SiO2 (amorphous, Si:OH = 6:1, model formula Si36O75H6), one Ar atom, one amorphous cell, at its Si7O7 ring bottleneck, nearest atom 2.17 Å from the center in the gas-free matrix, minimum penetrant–matrix distance Ar–O 2.69 Å | rev-vdW-DF2 on r²SCAN+rVV10 geometries (remark: not checked against measurements; the glass is a bond-switching model) | overall permeation barrier along the optimal minimum-energy path (MEP) through the glass, referenced to the isolated gas species: 0.98 eV | diffusion activation energy E_D (maximum along the most favourable pathway through the glass, measured from the most stable site): 1.24 eV
unsupported (111) nanosheet comprising 5 cationic layers of m-ZrO2 (P21/c), with 1 adsorbed HF per face in a 49 Å² surface unit cell | LDA on r²SCAN+rVV10 geometries (remark: not checked against measurements; sensitive to the arrangement of H) | absolute electrostatic potential energy difference between the vacuum regions on either side of the slab: 0.00 eV
Pt (Fm-3m), free-standing 2.94 nm thick (100) film, 15 atomic layers | DFT-PBEsol | g(E_F), electronic density of states per atom at the Fermi level: 2.09 states/(eV atom)
pristine W(110), reaction HfCp(NMe2)3 → Hf(C5H5)(NMe2)2* + NMe2* (HfCp(NMe2)3 = (cyclopentadienyl)tris(dimethylamido)hafnium) at a full inhibitor layer of butanal (bound by butanal → C4H7O* + ½ H2; 4.0 per nm²), 1.48 nm² periodic slab model | optB88-vdW//r²SCAN+rVV10 (remark: not checked against measurements; from a constrained structure, not a true saddle; the inhibitors move aside, over an unknown barrier) | ΔE_TS (vs. separated reactants): 2.91 eV | reaction barrier from the adsorbed state: 3.75 eV | change in transition-state energy on inhibition, inhibited minus uninhibited, most favourable site on each surface: 5.14 eV
NH2 adlayer on the Al/Ir-terminated IrAl(110) surface, periodic surface cell of 1.02 square nanometres | rev-vdW-DF2 (remark: not checked against measurements; lies above a mixture of thinner and denser layers in rev-vdW-DF2) | mean energy of formation per adsorbate from NH3(g) and H2(g) at 9.8 per nm²: -0.22 eV
amorphous In-Ga-Zn oxide (In:Ga:Zn = 4:2:3), In atom (neighbours O at 2.03, 2.08, 2.09 and 2.54 Å; nearest metal Ga at 3.05 Å; 1.94 Å from the defect) with the most spin in its sphere at an O vacancy (charge +1; the missing O was bonded to 2 In and 2 Zn; nearest metals In at 1.9 Å, Zn at 2.2 Å, In at 2.3 Å, Zn at 2.6 Å and In at 3.4 Å) | HSE06 on r²SCAN geometries (remark: not checked against measurements; a learned potential made the glass; this method's Ga and In couplings were 30 to 70% too small in two measured radicals; the isotropic part lacks core polarization; this form is never the stable one in HSE06) | isotropic hyperfine constant A_iso of ¹¹⁵In: 2596 MHz | ¹¹⁵In A-tensor principal value (smallest by absolute value): 2513 MHz | second-strongest principal hyperfine coupling to the indium-115 nucleus: 2516 MHz | ¹¹⁵In hyperfine coupling tensor principal component (largest in magnitude): 2759 MHz
amorphous In-Ga-Zn-O (In:Ga:Zn = 2:1:1), In atom (bonded to 5 O at 2.06 to 2.19 Å), defect-free quenched configuration #2 | DFT-r2SCAN (remark: such values missed their lab check, which had only other elements; a learned potential made the glass) | ¹¹⁵In quadrupolar coupling constant C_Q: -187 MHz | EFG asymmetry parameter η: 0.73
O-covered Ir(111) (0.25 ML, fcc sites, 2×2), C atom (bonded to 3 H and C; 2.7 Å above the adsorbate-free surface's top heavy atom) of intact adsorbed Ru(EtCp)2, at a coverage of 0.98/nm² | RPBE ΔSCF on r²SCAN+rVV10 geometries (remark: its lab check passed, but had no case like this; partly dissociated, with a bond stretched by over 18%; the hole is probably overscreened in this small cell) | C 1s core-electron binding energy (CEBE) from E_F on a scale anchored to one measured line: 284.71 eV
gas-phase dissociative electron attachment e⁻ + GaMe2(NEtMe) → GaMe2⁻ + NEtMe | B2GP-PLYP-D3(BJ)//ωB97X-D3(BJ) (remark: not checked against measurements) | E_th (thermochemical, 0 K): 2.53 eV
amorphous Si3N4 film surface with NH2 and NH site densities of 4.3 and 4.3 nm⁻², respectively, reaction Ru(tmm)(CO)3 → Ru(tmm)(CO)2* + CO (Ru(tmm)(CO)3 = tricarbonyl(trimethylenemethane)ruthenium) at a full inhibitor layer of trichloro(propyl)silane (bound by Si(nPr)Cl3 + H* → SiC3H7Cl2* + HCl; 2.6 per nm²), 1.16 nm² periodic slab model | rev-vdW-DF2//r²SCAN+rVV10 (remark: not checked against measurements; a higher saddle may lie on the way; from a constrained structure, not a true saddle; its edge-sharing tetrahedra may be unusually reactive; one patch of a glass that a learned potential made; the slab has a lower form) | ΔE_TS (vs. separated reactants): 2.02 eV | reaction barrier from the adsorbed state: 2.57 eV | change in transition-state energy on inhibition, inhibited minus uninhibited, most favourable site on each surface: 1.03 eV
rutile-structured TiO2 with O-site co-substitution of 1 N and 1 F per 16-f.u. supercell, lowest arrangement found, stress-free, space group Fmm2 | DD-PBE0 on r²SCAN+rVV10 geometries (remark: not checked against measurements) | calculated electronic band gap: 2.87 eV
bare TiN(100), reaction RuO4 → RuO2* + O* + O* (in which further bonds part too), 1.16 nm² cell | optB88-vdW//r²SCAN+rVV10 (remark: r2SCAN+rVV10 missed its lab check on barriers; a higher saddle may lie on the way; other bonds change too; the adsorbed molecule has a nearly broken bond) | reaction barrier from the adsorbed state: 1.65 eV